## Hf3ZrBi2As2 (No. 156)
PET-OMat-S (machine-learned potential) results
second-order elastic constant C44: 82.88 GPa
Poisson's ratio (Voigt–Reuss–Hill average): 0.294
polycrystalline longitudinal sound velocity: 3.953 km/s
aggregate shear-wave velocity VS: 2.136 km/s
Debye temperature from elastic wave velocities: 249.7 K

## Ti5Co4Cu (No. 123), (1 0 1) surface, 11.5 Å film
GGA-PBEsol results
magnetization M: 0.15 μB per atom

## Na2TaNbO6 (No. 146)
MACE-MPA-0 (machine-learned potential) results
Voigt–Reuss–Hill shear modulus: 57.57 GPa
VRH-averaged elastic modulus E: 147.2 GPa
maximum phonon frequency at Γ (simulation cell): 905.9 1/cm
Poisson's ratio (Voigt–Reuss–Hill average): 0.278
polycrystalline longitudinal sound velocity: 5.802 km/s
aggregate shear-wave velocity VS: 3.216 km/s

## SrO4Cl2 (No. 68), freestanding sheet, 2 layers
HSE06+D3 results
mean NN distance: 1.702 Å
out-of-plane distance between the outermost atoms: 11.07 Å
avg. interlayer spacing: 6.646 Å

## Li8NbO6 (No. 148), nitrogen atom occupying an oxygen lattice site, 16.7% N
PBEsol+DMFT results
largest long-lived d-shell local moment in the paramagnetic state: 0.000 μ_B
maximum equal-time d-shell moment: 1.451 μ_B

## gallium tantalate (GaTaO4) (No. 60)
GGA-PBEsol results
V/N: 10.6 Å³/atom

## HfTa5C6 (C2/m), neutral C interstitial, 36-atom cell, from the pure elements
HSE results
remark: doubtful: it includes the strain energy of another functional's geometry
energy of formation: 5.36 eV

## HfZr2TiS2O6 (No. 5)
r²SCAN results
remark: doubtful: the cell and its end members may not have kept one structure
ΔH_mix relative to HfZr2TiO8 (C222) and HfZr2TiS8 (C222): 227.8 meV/atom

## MgHf2In3 (Cmmm), (100) surface, 6.2 Å film
r²SCAN results
calculated Eg: 0.00 eV

## SrHfB2C2 (No. 164), (11-20) surface, 8.9 Å film
GGA-PBEsol results
WF: 2.68 eV

## Ta2NbP, (010) film, about 14 Å thick (on the ordered crystal's own axes), with Zr for the outermost Nb
r²SCAN results
WF: 3.83 eV

## Hg7BiO8 (No. 8), close pair
r2SCAN+D3(BJ) results
cell length a: 13.58 Å
unit-cell edge length b: 10.74 Å
unit-cell parameter c: 9.478 Å
closest separation of the Bi atom pair: 3.677 Å

## Ti2Ni (No. 139), (1 0 1) surface, 14.2 Å film
MS1 results
DOS near EF (about ±0.2 eV): 0.870 states/eV per atom

## MnFeIr4Ga8 (No. 12)
PET-OMat-S (machine-learned potential) results
K0: 142 GPa

## Ca3Co2O6 (No. 167), platinum atom occupying a cobalt lattice site (site 1 of 2), 1 in 8
HSE results
remark: doubtful: it includes the strain energy of another functional's geometry
ΔE_sub: 2.93 eV

## LiTl2SbCl6 (No. 12), titanium atom occupying an antimony lattice site, 1 in 4
r²SCAN results
ΔE_sub: -3.85 eV